- ZrPtSSe₃ [Cm], isolated sheet, thickness of 2 layers: PET-OMat-S+D3(BJ) (machine-learned potential) energy of cleavage 0.5 J/m^2
- Ag₂TeI₆ [P3̄1m], isolated sheet, thickness of 4 layers: r²SCAN+D3(BJ) energy of cleavage 0.2 J/m^2
- TeSeF [P1̄], isolated sheet, thickness of 2 layers: rVV10 energy of cleavage 0.5 J/m^2
- SbS2 [C2/m], sheet, 1 layer: HSE06+D3 energy of cleavage 0.4 J/m^2
- TiSnS3Se [Pm], sheet, 1 layer: HSE06+D3 energy of cleavage 0.2 J/m^2
- AuInTe2 [Pccm], sheet, 1 layer: rVV10 energy of cleavage 0.4 J/m^2
- LuScS₂Br₂ [Pmm2], isolated sheet, 1L nanosheet: rVV10 energy of cleavage 0.3 J/m^2
- Sn₂Ge₂S₃Se₅ [Pm], isolated sheet, thickness of 2 layers: r²SCAN+D3(BJ) energy of cleavage 0.3 J/m^2
- MnPt₃O₈ [R3̄m], isolated sheet, 1L nanosheet: r²SCAN+rVV10 (remark: not the ground state) energy of cleavage 0.4 J/m^2
- IrSnSe4 [C2/m], sheet, 4 layers: r²SCAN+D3(BJ) energy of cleavage 0.4 J/m^2
- Ta₅S₈ [C2/m], isolated sheet, thickness of 2 layers: rev-vdW-DF2 energy of cleavage 0.4 J/m^2
- MoSeTe [P63mc], sheet, 2 layers: CHGNet 0.3.0+D3(BJ) (machine-learned potential) energy of cleavage 0.7 J/m^2